Computed values

hexagonal Ni3In2Sn (P6/mmm) by r2SCAN meta-GGA => volume 17.0 Å³ per atom
HfTi2PtAu2Al3 (Amm2) by DFT (PBEsol) => volume 16.8 Å³ per atom
orthorhombic TaNb2Pt3Al6 (Cmmm) by HISS => volume 15.4 Å³ per atom
triclinic CuAuCdGeS3Te (P1), at a pressure of 4 GPa by r2SCAN+D3(BJ) => volume 21.2 Å³ per atom
orthorhombic InAl3P2As2 (Amm2), uniaxially strained by +1.2% along [100] by PET-OMat-S (machine-learned potential) => volume 23.6 Å³ per atom
orthorhombic Fr3CsPt2H4 (Amm2) by DFT (PBEsol) => volume 25.7 Å³ per atom
monoclinic KHClI (Pm), at a pressure of 8 GPa by PBEsol+D3(BJ) => volume 21.0 Å³ per atom
orthorhombic LaWO4 (Cmmm) by DFT (PBEsol) => volume 14.2 Å³ per atom